Computed values

[vdW-DF-cx] Sn2S3Se (Pm): calculated Eg = 0.81 eV
[HSE12] rhombohedral Bi (R-3m), +1.6% (11-20) biaxial strain, out-of-plane dimension fixed: calculated Eg = 0.00 eV [lab value: unstrained Bi (R-3m): smallest direct gap 0.01 eV (semimetal, gap at L point, approximate)]
[DFT-HSE06] Ga2Sb2TeS3Se2 (P1), on the lattice of Ga2Al2TeS3Se2: calculated Eg = 0.78 eV
[B3LYP] orthorhombic CSi (Imm2), P = 8 GPa: calculated Eg = 1.74 eV [lab value: CSi (6H, P63mc) at ambient pressure: band gap 3.02 eV (indirect)]
[DD-r2SCANH] tetragonal Ba2Br2FH (P-4m2): calculated Eg = 6.20 eV
[HISS] rhombohedral Hg3MgTe5Zn (R3m), P = 3 GPa: calculated Eg = 1.10 eV
[optB88-vdW] orthorhombic LaPdYZn (Amm2): calculated Eg = 0.00 eV
[vdW-DF-C09] tetragonal NiPt2Zn (P4/mmm), lattice parameters set to NiCu2Zn values: calculated Eg = 0.00 eV
[rSCAN] tetragonal HgO3Sr2 (I4/mmm): calculated Eg = 0.58 eV
[DFT-r2SCAN] monoclinic MgSnTe4Zn2 (C2/m), lattice parameters set to CdSnZn2Te4 values: calculated Eg = 0.00 eV
[GW (G₀W₀@HSE06)] CsInSe2 (C2/c): calculated Eg = 3.74 eV [lab value: CsInSe2 (phase not stated): band gap 2.81 eV]
[DFT-r2SCAN] orthorhombic Ag4Cl2CuN (Immm) (remark: doubtful: the gap is so narrow that the bands may be crossed or inverted): calculated Eg = 0.12 eV